crystal & case & method & remark & result \\
\hline
bare Ru(0001) surface & reaction CoCp(CO)2 → C7H4CoO2* + H* (by C-H scission; CoCp(CO)2 = dicarbonyl(cyclopentadienyl)cobalt) at a full inhibitor layer of acetylacetone (enol) (bound by Hacac → C5H7O2* + ½ H2; 2.5 per nm²), 1.57 nm² surface unit cell & r²SCAN+rVV10 & the inhibitors move aside, over an unknown barrier & C–H distance between the reacting atoms in the transition state 1.47 Å; H–Ru distance between the reacting atoms in the transition state 1.70 Å; C–Ru distance between the reacting atoms in the transition state 2.16 Å \\
bare W(110) surface & reaction Hf(NMe2)4 → C8H23HfN4* + H* (by C-H scission; Hf(NMe2)4 = tetrakis(dimethylamido)hafnium) at a full inhibitor layer of 3-hexyne (bound by hexyne → C6H9* + ½ H2; 3.4 per nm²), 1.48 nm² surface unit cell & r²SCAN+rVV10 & an unconfirmed saddle & C–H distance between the reacting atoms in the transition state 1.83 Å; H–W distance between the reacting atoms in the transition state 1.94 Å; C–W distance between the reacting atoms in the transition state 3.63 Å \\
bare Cu(111) & reaction Hf(NEtMe)4 → C12H31HfN4* + H* (by C-H scission; Hf(NEtMe)4 = tetrakis(ethylmethylamido)hafnium) at a full inhibitor layer of ethanol (bound by EtOH → C2H5O* + ½ H2; 4.7 per nm²), 1.48 nm² cell & r²SCAN+rVV10 & an unconfirmed saddle; the inhibitors move aside, over an unknown barrier & C–H distance between the reacting atoms in the transition state 1.74 Å; H–Cu distance between the reacting atoms in the transition state 1.59 Å; C–Cu distance between the reacting atoms in the transition state 2.14 Å \\
bare Pt(111) surface & reaction Hf(NMe2)4 → C8H23HfN4* + H* (by C-H scission; Hf(NMe2)4 = tetrakis(dimethylamido)hafnium) at a full inhibitor layer of aniline (bound by aniline → aniline*; 1.8 per nm²), less one molecule per cell,, 1.67 nm² surface unit cell & r²SCAN+rVV10 & - & C–H distance between the reacting atoms in the transition state 1.65 Å; H–Pt distance between the reacting atoms in the transition state 1.64 Å; C–Pt distance between the reacting atoms in the transition state 3.08 Å \\
bare Mo(110) surface & reaction Mo(NMe2)4 → C8H23MoN4* + H* (by C-H scission; Mo(NMe2)4 = tetrakis(dimethylamido)molybdenum) at a full inhibitor layer of bis(dimethylamino)dimethylsilane (bound by SiMe2(NMe2)2 → SiC6H17N2* + ½ H2; 2.0 per nm²), 1.54 nm² surface unit cell & r²SCAN+rVV10 & the inhibitors move aside, over an unknown barrier & C–H distance between the reacting atoms in the transition state 1.82 Å; H–Mo distance between the reacting atoms in the transition state 1.95 Å; C–Mo distance between the reacting atoms in the transition state 3.44 Å \\
bare Co(0001) & reaction Ru(tmm)(CO)3 → C7H5O3Ru* + H* (by C-H scission; Ru(tmm)(CO)3 = tricarbonyl(trimethylenemethane)ruthenium) at a full inhibitor layer of aniline (bound by aniline → C6H6N* + ½ H2; 2.0 per nm²), less one molecule per cell,, 1.47 nm² cell & r²SCAN+rVV10 & other bonds change too; the inhibitors move aside, over an unknown barrier & C–H distance between the reacting atoms in the transition state 1.72 Å; H–Co distance between the reacting atoms in the transition state 1.53 Å; C–Co distance between the reacting atoms in the transition state 1.93 Å \\